Calculated properties

According to DFT-r2SCAN, a (100) slab of Ca-Ag compound CaAg [#63] (slab thickness = 8.2 Å) has a N(E) within ~0.2 eV of E<sub>F</sub> of 0.622 states/eV per atom.
According to DFT (LDA), HfTaC2 [R-3m] has a N(E) within ~0.2 eV of E<sub>F</sub> of 0.275 states/eV per atom and an average Fermi velocity of 7.473 10⁵ m/s.
At the DFT-PBE level, a (10-10) slab of Co-Zn compound CoZn [#191] (slab thickness = 15.5 Å) shows a N(E) within ~0.2 eV of E<sub>F</sub> of 0.804 states/eV per atom, a DOS spin polarization near E<sub>F</sub> of -61.76 % and a maximum local spin moment of 1.516 μ_B.
According to DFT-r2SCAN, a slab model of the (101) surface of TiSb<sub>2</sub> (titanium antimonide) (~11 Å thick, outermost Sb replaced by Sn) has a N(E) within ~0.2 eV of E<sub>F</sub> of 0.565 states/eV per atom.
At the DFT (LDA) level, PtCu3 [P2/m] shows a N(E) within ~0.2 eV of E<sub>F</sub> of 0.352 states/eV per atom.
According to AM05, the (100) surface of PtNiGeSi [P21] (4.9 Å film) has a N(E) within ~0.2 eV of E<sub>F</sub> of 0.359 states/eV per atom.
At the DFT-r2SCAN level, the (010) surface of NiSb2 [Pnnm] (12.5 Å film) shows a N(E) within ~0.2 eV of E<sub>F</sub> of 0.505 states/eV per atom.
According to DFT-r2SCAN, the monoclinic WP<sub>2</sub> (100) surface (slab thickness = 11.2 Å) has a N(E) within ~0.2 eV of E<sub>F</sub> of 0.431 states/eV per atom.